When InGaAl3Sb5 (Imm2) is calculated with PET-MAD-S 1.6 (machine-learned potential) (remark: without LO-TO splitting), the highest-frequency Γ mode without LO–TO splitting is 327 1/cm.